Simulation summary

## monoclinic GaCs₃Se₃ [P2₁/c, monoclinic]
r2SCAN+rVV10 results
bulk modulus: 17 GPa